Computed values

SrCuP [P63/mmc]
functional: PBE+D3(BJ)
average DOS within approximately ±0.2 eV of the Fermi level: 0.121 states/eV per atom